First-principles data

compound & symmetry & system & functional & result \\
\hline
Co₄Fe₃Mn & No. 229 & - & r²SCAN & average volume per atom 11.5 Å³ per atom \\
AlGaZrGe & No. 119 & (101) surface & r²SCAN & E_surf 1.09 J m⁻² \\
Zr₁₅HgBi₁₆O₅₆ & No. 1 & - & r²SCAN & average volume per atom 14.9 Å³ per atom \\
Ti₃P₄ & No. 166 & - & r²SCAN & formation energy -1.02 eV/atom \\